Calculated properties

1. Sr5V3O13 [P-3]: r2SCAN V/N 15.2 Å³ per atom
2. HoRh3B2 [P6/mmm]: r2SCAN V/N 13.0 Å³ per atom
3. CsHgSbTe3 [P2_1/m]: r2SCAN V/N 40.0 Å³ per atom
4. CaSiAs2 [I-42d]: r2SCAN V/N 24.2 Å³ per atom
5. WFe2B2 [P4_2/mnm]: r2SCAN V/N 9.8 Å³ per atom
6. Cs5NiO2(O2)2 [P-1]: r2SCAN+U V/N 24.4 Å³ per atom
7. Ba2ZnS2F2 [P-4m2]: HSE06 V/N 21.8 Å³ per atom
8. Ag3Au3In [R3]: r2SCAN V/N 18.0 Å³ per atom